Within WC, neutral V(Si) (site 2 of 2) in Ta2MoSi2C5 (P3m1, trigonal) (supercell size: 40 atoms) is found to have a N(E) within ~0.4 eV of EF of 0.423 states/eV per atom.
AuInSn intermetallic (Cm, monoclinic) was studied in DFT-r2SCAN, where its N(E) within ~0.4 eV of EF equals 0.354 states/eV per atom.
Mn(Cr) (site 2 of 4) in Cr2Nb2C3Si (P3m1, trigonal) (8.33% Mn-doped) was studied in DFT-r2SCAN, where its N(E) within ~0.4 eV of EF equals 0.413 states/eV per atom, its spin polarisation near the Fermi level equals 20.19 %, its net spin magnetisation per cell equals 26.74 μ_B and its maximum atom-resolved spin moment equals 3.013 μ_B.
Within DFT-PBEsol, neutral Si(Au) in Y2Ir3AuSi4 (yttrium iridium gold silicide) (C222, orthorhombic) (supercell size: 40 atoms) is found to have a N(E) within ~0.4 eV of EF of 0.509 states/eV per atom.
Neutral V(Cl) (site 1 of 2) in RuCl2Br (Cc, monoclinic) (supercell size: 32 atoms) was studied in rVV10, where its N(E) within ~0.4 eV of EF equals 0.756 states/eV per atom.
Within BLYP, neutral V(O) (next to 1 Mn, 1 Sb and 1 Sn) in MnSn2SbO8 (Cmmm, orthorhombic) (supercell size: 24 atoms) is found to have a N(E) within ~0.4 eV of EF of 0.088 states/eV per atom, a spin polarisation near the Fermi level of 86.12 %, a net spin magnetisation per cell of 8 μ_B and a maximum atom-resolved spin moment of 3.512 μ_B.
Neutral V(Sr) (site 3 of 3) in BaSr3Zn2 intermetallic (C2/m, monoclinic) (supercell size: 36 atoms) was studied in DFT-PBEsol, where its N(E) within ~0.4 eV of EF equals 1.193 states/eV per atom.
Neutral Ni(Au) in Mg2NiAu4 intermetallic (I4/mmm, tetragonal) (supercell size: 28 atoms) was studied in DFT-PBEsol, where its N(E) within ~0.4 eV of EF equals 0.341 states/eV per atom.